DFT results

Task: estimate the rev-vdW-DF2 result for the reaction RhH(PF3)4(g) + 2 SiH2I2(g) → RhSi(s) + SiI4(g) + 4 PF3(g) + 5/2 H2(g) (remark: this method missed its lab check, putting depositions too far uphill).
Answer: reaction energy without zero-point or thermal corrections 0.10 eV, Gibbs free energy of reaction at 200 °C and 1 bar partial pressure of each gas -3.06 eV, Gibbs free energy of reaction at 300 °C and 1 bar partial pressure of each gas -3.65 eV and Gibbs free energy of reaction at 400 °C and 1 bar partial pressure of each gas -4.24 eV

Q: What does r²SCAN+rVV10//rev-vdW-DF2 give for the reaction IrCl(CO)3(g) + 1/2 SiH(CH3)3(g) → Ir(s) + 1/2 SiCl(CH3)3(g) + 3 CO(g) + 1/2 HCl(g) (remark: this method missed its lab check, putting depositions too far uphill)?
A: The reaction energy without zero-point or thermal corrections is 1.49 eV, the Gibbs free energy of reaction at 200 °C and 1 bar partial pressure of each gas is -0.26 eV, the Gibbs free energy of reaction at 300 °C and 1 bar partial pressure of each gas is -0.59 eV and the Gibbs free energy of reaction at 400 °C and 1 bar partial pressure of each gas is -0.92 eV.

Q: What does rev-vdW-DF2 give for the reaction Ir(CH2CHCH2)3(g) + AlI3(g) + 3/2 H2(g) → IrAl(s) + 3 CH3CHCH2(g) + 3/2 I2(g) (remark: this method missed its lab check, putting depositions too far uphill)?
A: The reaction energy without zero-point or thermal corrections is -1.37 eV, the Gibbs free energy of reaction at 200 °C and 1 bar partial pressure of each gas is -2.24 eV, the Gibbs free energy of reaction at 300 °C and 1 bar partial pressure of each gas is -2.46 eV and the Gibbs free energy of reaction at 400 °C and 1 bar partial pressure of each gas is -2.67 eV.

Q: What does r²SCAN+rVV10//rev-vdW-DF2 give for the reaction 3 Ir(Me-amd)(CO)2(g) + 10 SiH2I2(g) → Ir3Si5(s) + 5 SiI4(g) + 3 CH3CHNCH3(g) + 3 CH2NH(g) + 6 CO(g) + 17/2 H2(g) (Me-amd: N,N'-dimethylacetamidinate) (remark: this method missed its lab check, putting depositions too far uphill)?
A: The reaction energy without zero-point or thermal corrections is 1.29 eV, the Gibbs free energy of reaction at 200 °C and 1 bar partial pressure of each gas is -6.16 eV, the Gibbs free energy of reaction at 300 °C and 1 bar partial pressure of each gas is -7.55 eV and the Gibbs free energy of reaction at 400 °C and 1 bar partial pressure of each gas is -8.94 eV.

Task: estimate the RPBE//rev-vdW-DF2 result for the reaction 3 Mo(PF3)6(g) + 2 SiH2Cl2(g) → Mo3Si(s) + SiCl4(g) + 18 PF3(g) + 2 H2(g) (remark: this method missed its lab check, putting depositions too far uphill).
Answer: reaction energy without zero-point or thermal corrections 4.39 eV, Gibbs free energy of reaction at 200 °C and 1 bar partial pressure of each gas -9.15 eV, Gibbs free energy of reaction at 300 °C and 1 bar partial pressure of each gas -11.69 eV and Gibbs free energy of reaction at 400 °C and 1 bar partial pressure of each gas -14.18 eV

Q: What does rev-vdW-DF2 give for the reaction Ru(cod)(CO)3(g) + 19/2 O2(g) → Ru(s) + 11 CO2(g) + 6 H2(g) (cod: 1,5-cyclooctadiene) (remark: this method missed its lab check, putting depositions too far uphill)?
A: The reaction energy without zero-point or thermal corrections is -38.14 eV, the Gibbs free energy of reaction at 200 °C and 1 bar partial pressure of each gas is -42.58 eV, the Gibbs free energy of reaction at 300 °C and 1 bar partial pressure of each gas is -43.32 eV and the Gibbs free energy of reaction at 400 °C and 1 bar partial pressure of each gas is -44.08 eV.

Task: estimate the RPBE//rev-vdW-DF2 result for the reaction Rh(CH2CHCHCH2)Cp(g) + 47/4 O2(g) → Rh(s) + 9 CO2(g) + 11/2 H2O(g) (remark: this method missed its lab check, putting depositions too far uphill).
Answer: reaction energy without zero-point or thermal corrections -49.09 eV, Gibbs free energy of reaction at 200 °C and 1 bar partial pressure of each gas -49.64 eV, Gibbs free energy of reaction at 300 °C and 1 bar partial pressure of each gas -49.83 eV and Gibbs free energy of reaction at 400 °C and 1 bar partial pressure of each gas -50.03 eV

Task: estimate the r²SCAN+rVV10//rev-vdW-DF2 result for the deposition of TaSi$_{2}$(s) from TaI$_{5}$(g) and 13/4 SiH$_{3}$CH$_{3}$(g), releasing 5/4 SiI$_{4}$(g), 13/4 H$_{2}$(g) and 13/4 CH$_{4}$(g) (remark: this method missed its lab check, putting depositions too far uphill).
Answer: reaction energy without zero-point or thermal corrections -2.54 eV, Gibbs free energy of reaction at 200 °C and 1 bar partial pressure of each gas -4.06 eV, Gibbs free energy of reaction at 300 °C and 1 bar partial pressure of each gas -4.38 eV and Gibbs free energy of reaction at 400 °C and 1 bar partial pressure of each gas -4.71 eV

Task: estimate the r²SCAN+rVV10//rev-vdW-DF2 result for the reaction Mo(CH2CHCH2)Cp(CO)2(g) + 1/3 CH3OH(g) → Mo(s) + 8/3 CH2CCH2(g) + 1/3 HCHO(g) + 2 CO(g) (remark: this method missed its lab check, putting depositions too far uphill).
Answer: reaction energy without zero-point or thermal corrections 6.35 eV, Gibbs free energy of reaction at 200 °C and 1 bar partial pressure of each gas 3.04 eV, Gibbs free energy of reaction at 300 °C and 1 bar partial pressure of each gas 2.43 eV and Gibbs free energy of reaction at 400 °C and 1 bar partial pressure of each gas 1.83 eV

Task: estimate the r²SCAN+rVV10//rev-vdW-DF2 result for the reaction 2 NiCp2(g) + SiCl4(g) + 4 H2(g) → Ni2Si(s) + 4 CpH(g) + 4 HCl(g) (remark: this method missed its lab check, putting depositions too far uphill).
Answer: reaction energy without zero-point or thermal corrections 0.46 eV, Gibbs free energy of reaction at 200 °C and 1 bar partial pressure of each gas -0.32 eV, Gibbs free energy of reaction at 300 °C and 1 bar partial pressure of each gas -0.54 eV and Gibbs free energy of reaction at 400 °C and 1 bar partial pressure of each gas -0.74 eV

Q: What does rev-vdW-DF2 give for the conversion of MoO$_{2}$Cl$_{2}$(g) + 4 SiHCl$_{3}$(g) + 3 H$_{2}$(g) into MoSi$_{2}$(s) + 2 SiCl$_{3}$OH(g) + 8 HCl(g) (remark: this method missed its lab check, putting depositions too far uphill)?
A: The reaction energy without zero-point or thermal corrections is 1.81 eV, the Gibbs free energy of reaction at 200 °C and 1 bar partial pressure of each gas is 0.68 eV, the Gibbs free energy of reaction at 300 °C and 1 bar partial pressure of each gas is 0.41 eV and the Gibbs free energy of reaction at 400 °C and 1 bar partial pressure of each gas is 0.14 eV.

Task: estimate the rev-vdW-DF2 result for the reaction 3 Rh(CH2CHCH2)3(g) + 4/3 Si3H8(g) → Rh3Si4(s) + 9 CH3CHCH2(g) + 5/6 H2(g) (remark: this method missed its lab check, putting depositions too far uphill).
Answer: reaction energy without zero-point or thermal corrections -11.69 eV, Gibbs free energy of reaction at 200 °C and 1 bar partial pressure of each gas -15.53 eV, Gibbs free energy of reaction at 300 °C and 1 bar partial pressure of each gas -16.41 eV and Gibbs free energy of reaction at 400 °C and 1 bar partial pressure of each gas -17.27 eV